Computed values

r²SCAN predicts that a Zn atom (bonded to 4 O; 3.03 Å from the defect) at interstitial H (charge -1; as H on metal; nearest metals Zn at 1.6 Å, Ga at 2.4 Å, Zn at 2.8 Å, Zn at 2.9 Å and Zn at 3.0 Å) in amorphous phase of In-Ga-Zn-O with 1:3:6 cation stoichiometry (remark: such values missed their lab check; a learned potential made the glass; usually not the lowest form at this charge) has a ⁶⁷Zn NQCC (C_Q) of 45.6 MHz and an EFG asymmetry parameter η of 0.24.
HSE06 predicts that a complex of a vacant Si site and a B dopant on a Si site in zinc-blende SiGe (an ordered alloy, charge -1, spin 1, about Cs symmetry, nucleus: Ge with 3 Si at 2.42 to 2.43 Å, 3.54 Å from the atom with the most spin, mean of 2 alike) (remark: the isotropic part lacks core polarization) has an a_iso(⁷³Ge) of -102 MHz and a uniaxial part (A∥ − A_iso)/2 of the Ge-73 hyperfine tensor of -7.27 MHz.
CCSD(T)//ωB97X-D3(BJ) predicts that the gas-phase dissociative ionization e⁻ + CCl2I2 → CCl2I + I⁺ + 2 e⁻ has a minimum energy thermochemically required for the reaction at 0 K of 11.86 eV.
PW6B95-D3(BJ)//ωB97X-D3(BJ) predicts that the vapor-phase ligand metathesis of NbF5 with Al(CH3)2Cl giving NbClF4 and Al(CH3)2F (remark: not checked against measurements) has a H(products) − H(reactants) at 298 K of 2.1 kJ/mol.
ωB97M-V//r2SCAN+rVV10 gives the reaction O-[C3H9Si]* + Ru(EtCp)(dmpd) → O-Ru(EtCp)* + [C3H9Si]dmpd (Ru(EtCp)(dmpd) = (2,4-dimethylpentadienyl)(ethylcyclopentadienyl)ruthenium) at a full inhibitor layer of (dimethylamino)trimethylsilane (bound by SiMe3(NMe2) + H* → SiC3H9* + C2H7N; 2.8 per nm²), less one molecule per cell, on amorphous SiO2 surface with an OH density of 4.1 nm⁻² (1.45 nm² periodic slab model) (remark: not checked against measurements; a higher saddle may lie on the way; from a constrained structure, not a true saddle; one patch of a glass that a learned potential made; the slab has a lower form) an ETS relative to the separated reactants of 1.94 eV and an activation energy from the adsorbed state of 2.85 eV.
LDA gives Ca4Zr3O10 (Ruddlesden-Popper) (stress-free, space group P21/c, the ideal Ruddlesden-Popper cell's axes a ≤ b, single domain at 0 K and fixed strain) (remark: not checked against measurements; the Ruddlesden-Popper cell can't hold tilts that may lower it) a b-axis relative permittivity between −1 and +1 MV/cm of 26.0, a field-induced polarization along b at 1 MV/cm of 2.21 μC/cm2 and a Wst (1 MV/cm, E ∥ b) of 1.11 J/cm³.
CCSD(T)//ωB97X-D3(BJ) predicts that bond breaking in a free VCl molecule to give neutral V and Cl atoms (remark: not checked against measurements; a ground state's spin is unsure) has a bond dissociation energy at 0 K of 4.14 eV.
ωB97M-V//ωB97X-D3(BJ) gives the gas-phase ion-pair formation e⁻ + SiH(OMe)3 → SiH(OMe)2⁺ + OCH3⁻ + e⁻ (remark: not checked against measurements) a minimum energy thermochemically required for the reaction at 0 K of 9.99 eV.